Computed values

cubic perovskite yttrium orthoaluminate, external pressure of 5 GPa by LDA (VWN) => harmonic average of the effective mass of holes over crystal directions 0.728 m0
Pb2TiSnO6 [Fm-3m] by AM05 (remark: doubtful) => harmonic average of the effective mass of holes over crystal directions 0.802 m0
NaLiO [P63/mmc] by SCAN => harmonic average of the effective mass of holes over crystal directions 1.567 m0
Ti3ZrO8 [Pmm2] by DFT (PBEsol) (remark: doubtful) => harmonic average of the effective mass of holes over crystal directions 1.461 m0
Cu4In3GaO8 [P2/m], external pressure of 12 GPa by r2SCAN+D3(BJ) (remark: doubtful) => harmonic average of the effective mass of holes over crystal directions 2.796 m0
AlVO4 [P63mc] by DFT (r2SCAN) (remark: doubtful) => harmonic average of the effective mass of holes over crystal directions 2.023 m0
Cd3Zn3SSe5 [P3m1] by DFT (PBEsol) => harmonic average of the effective mass of holes over crystal directions 0.239 m0
WSeTe [P63mc], under uniaxial strain of +1% in the [11-20] direction by PBE+D3(BJ) => harmonic average of the effective mass of holes over crystal directions 0.923 m0, E_strain 1.089 meV atom⁻¹, longitudinal stress in uniaxial tension (+) or compression (−) 1.573 GPa
CdZn4S5 [P3m1], +2% biaxial strain parallel to (0001), zero out-of-plane strain by mBJ => harmonic average of the effective mass of holes over crystal directions 0.928 m0
zirconium orthosilicate [F-43m] by DFT (PBE) (remark: doubtful) => harmonic average of the effective mass of holes over crystal directions 2.104 m0
LiCO2 [P21/c] by DFT (r2SCAN) => harmonic average of the effective mass of holes over crystal directions 1.766 m0
zirconium titanate [P2/c], (010) biaxial strain, ε = +1% by DFT (PBE) (remark: doubtful) => harmonic average of the effective mass of holes over crystal directions 1.801 m0
Sr2HfTiO6 [P4mm] by mBJ => harmonic average of the effective mass of holes over crystal directions 1.614 m0
W2Mo2SeTe7 [P3m1] by rev-vdW-DF2 => harmonic average of the effective mass of holes over crystal directions 1.308 m0
Ta3NbO10 [Cm], (100) biaxial strain, ε = +1.5% by DFT (PBEsol) (remark: doubtful) => harmonic average of the effective mass of holes over crystal directions 2.075 m0
gamma-magnesium hydride, (001) biaxial strain, ε = -1% by vdW-DF-cx => harmonic average of the effective mass of holes over crystal directions 1.335 m0, E_strain 0.608 meV atom⁻¹, ⟨σ_∥⟩ (tension positive) -0.996 GPa
InAl3N4 [P3m1], external pressure of 10 GPa by PBE+D3(BJ) => harmonic average of the effective mass of holes over crystal directions 0.755 m0
LiBiSbCl [R3m], external pressure of 1 GPa by DFT (PBE) => harmonic average of the effective mass of holes over crystal directions 0.184 m0
GaAlB2N4 [Cm], -3% biaxial strain parallel to (100), zero out-of-plane strain by DFT (r2SCAN) => harmonic average of the effective mass of holes over crystal directions 0.739 m0, E_strain 34.52 meV atom⁻¹, ⟨σ_∥⟩ (tension positive) -23.07 GPa
tungsten disulphide, freestanding sheet by rev-vdW-DF2 => harmonic average of the effective mass of holes over crystal directions 0.415 m0, average in-plane Young's modulus Y_2D 147.2 N/m
GaAl3N4 [Cm] by DFT-LDA => harmonic average of the effective mass of holes over crystal directions 0.680 m0
SD-Li2PNO2, +3% biaxial strain parallel to (010), zero out-of-plane strain by revPBE+D3(BJ) (remark: doubtful) => harmonic average of the effective mass of holes over crystal directions 5.545 m0
CdHgZn6S8 [P3m1] by TPSS => harmonic average of the effective mass of holes over crystal directions 0.513 m0
W3MoS8 [Imm2], under uniaxial strain of +1% in the [100] direction by vdW-DF-cx => harmonic average of the effective mass of holes over crystal directions 0.635 m0
SnSiO4 [F-43m] by DFT (PBEsol) (remark: doubtful) => harmonic average of the effective mass of holes over crystal directions 2.511 m0
In3Ga2AlP6 [Cm], +1% uniaxial strain along [100] by DFT (PBEsol) => harmonic average of the effective mass of holes over crystal directions 0.193 m0, E_strain 0.834 meV atom⁻¹, longitudinal stress in uniaxial tension (+) or compression (−) 1.224 GPa
Na2NiF6 [Fm-3m] by DFT (PBEsol) (remark: doubtful) => harmonic average of the effective mass of holes over crystal directions 4.572 m0
molybdenum(VI) oxide, freestanding sheet, biaxial in-plane strain ε = +1.5% by DFT (PBEsol) => harmonic average of the effective mass of holes over crystal directions 1.225 m0, E_strain 3.503 meV atom⁻¹, average in-plane stress σ_2D (+ tensile, − compressive) 2.352 N/m
ZrTi2GeO8 [P2], +3% uniaxial strain along [010] by DFT (PBE) (remark: doubtful) => harmonic average of the effective mass of holes over crystal directions 3.360 m0
SnGeO2 [P4/nmm], (001) biaxial strain, ε = +0.8% by r2SCAN+rVV10 (remark: doubtful) => harmonic average of the effective mass of holes over crystal directions 0.848 m0
cubic rubidium fluorosilicate, under uniaxial strain of +1% in the [001] direction by DFT (PBEsol) (remark: doubtful) => harmonic average of the effective mass of holes over crystal directions 7.927 m0
MgB2H8 [P42nm], +1% biaxial strain parallel to (100), zero out-of-plane strain by DFT (PBEsol) => harmonic average of the effective mass of holes over crystal directions 1.952 m0, E_strain 0.311 meV atom⁻¹, ⟨σ_∥⟩ (tension positive) 0.611 GPa